When calcium oxide in P63/mmc is calculated with DFT-r2SCAN, the calculated minimum vertical gap between the valence and conduction bands is 3.63 eV. Experimentally, CaO (NaCl type, Fm-3m) has a smallest direct gap of 6.88 eV (single crystal, 2 K, direct gap at X point).

When Li7Ag2As3 in Cc is calculated with DFT-HSE06, the calculated minimum vertical gap between the valence and conduction bands is 1.29 eV and the calculated SOC-corrected band gap is 1.22 eV.